DFT results

Calculations on tantalum oxynitride [P2<sub>1</sub>3] with DFT-r2SCAN yield a D<sub>calc</sub> of 11.17 g cm⁻³, a signed distance to the hull of all other phases (positive above) of 353 meV atom⁻¹ and a cohesive energy of 7.02 eV/atom.
With DFT-r2SCAN, we obtain for Mg<sub>2</sub>NiIrO<sub>6</sub> [R3] a D<sub>calc</sub> of 6.51 g cm⁻³, a signed distance to the hull of all other phases (positive above) of 64 meV atom⁻¹ and a cohesive energy of 4.95 eV/atom.
Calculations on Ni7O8 [C2/m] with r2SCAN+U yield a D<sub>calc</sub> of 6.32 g cm⁻³, a signed distance to the hull of all other phases (positive above) of 59 meV atom⁻¹ and a total DOS at the Fermi energy of 0.27 per eV per atom.
Calculations on Ni2Os(CN)6 [P-31m] with DFT-r2SCAN yield a D<sub>calc</sub> of 3.96 g cm⁻³, a signed distance to the hull of all other phases (positive above) of 224 meV atom⁻¹ and a cohesive energy of 5.90 eV/atom.